DFT results

formula; space group; case; functional; largest local spin magnetic moment μ_spin [μ_B]
C₁₀H₁₂Br₂CuN₄O₂; P1̄, no. 2; at 4 GPa; r2SCAN+D3(BJ)-ATM; 0.551